Gd3InO6 (space group Ia-3) | r2SCAN meta-GGA | max. atomic moment 6.85 Bohr magnetons | saturation magnetization 0.00 T | E(lowest non-FM order) − E(FM) -5 meV per magnetic atom
Ni5Fe7 (space group P4/mmm) | r2SCAN meta-GGA | max. atomic moment 2.95 Bohr magnetons | saturation magnetization 1.99 T | absolute value of the spin polarization at E_F 58 % | E(lowest non-FM order) − E(FM) 21 meV per magnetic atom
VCrO3 (space group R-3) | r2SCAN+U | max. atomic moment 2.41 Bohr magnetons | saturation magnetization 0.00 T | E(lowest non-FM order) − E(FM) -22 meV per magnetic atom
UIn3 (space group Pm-3m) | r2SCAN meta-GGA | max. atomic moment 2.56 Bohr magnetons | saturation magnetization 0.00 T | absolute value of the spin polarization at E_F 0.00 % | E(lowest non-FM order) − E(FM) -41 meV per magnetic atom; vs expt.: ordered moment 1 μB (AuCu3 type, for U, neutron diffraction or Mössbauer)
Mn4Co5Ga (space group P4/mmm) | r2SCAN meta-GGA | max. atomic moment 3.15 Bohr magnetons | saturation magnetization 0.00 T | absolute value of the spin polarization at E_F 0.00 % | E(lowest non-FM order) − E(FM) -6 meV per magnetic atom
MnSn2O6 (space group P42/mnm) | r2SCAN meta-GGA | max. atomic moment 2.55 Bohr magnetons | saturation magnetization 0.35 T | E(lowest non-FM order) − E(FM) 3 meV per magnetic atom
AlMn6ScGe5 (space group P-6m2) | r2SCAN meta-GGA | max. atomic moment 2.46 Bohr magnetons | saturation magnetization 0.82 T | absolute value of the spin polarization at E_F 51 % | E(lowest non-FM order) − E(FM) 6.2 meV per magnetic atom
Ru4V3Si (space group P4/mmm) | r2SCAN meta-GGA | max. atomic moment 1.18 Bohr magnetons | saturation magnetization 0.27 T | absolute value of the spin polarization at E_F 58 % | E(lowest non-FM order) − E(FM) 19 meV per magnetic atom
Ni2CaF6 (space group P-31m) | r2SCAN+U (remark: the magnetic order is undecided) | max. atomic moment 1.75 Bohr magnetons | saturation magnetization 0.41 T | E(lowest non-FM order) − E(FM) 0.0 meV per magnetic atom
Cr3GaS6 (space group P3m1) | r2SCAN meta-GGA (remark: the magnetic order is undecided) | max. atomic moment 2.75 Bohr magnetons | saturation magnetization 0.09 T | absolute value of the spin polarization at E_F 98 % | E(lowest non-FM order) − E(FM) -6 meV per magnetic atom
VTiLiO4 (space group P4322) | r2SCAN+U | max. atomic moment 1.48 Bohr magnetons | saturation magnetization 0.00 T | E(lowest non-FM order) − E(FM) -5 meV per magnetic atom
Ga2Fe5Si (space group I4/mmm) | r2SCAN meta-GGA | max. atomic moment 2.62 Bohr magnetons | saturation magnetization 0.00 T | absolute value of the spin polarization at E_F 0.00 % | E(lowest non-FM order) − E(FM) -37 meV per magnetic atom